Computed values

pyrite-type SiN2
functional: HSE06
calculated lowest direct bandgap: 7.349 eV